Computed values

compound  symmetry  method  formation energy from the elements [eV/atom]
cubic BrMoS  #216  rev-vdW-DF2  -0.8
hexagonal Al₂Os  #180  r2SCAN meta-GGA  -0.6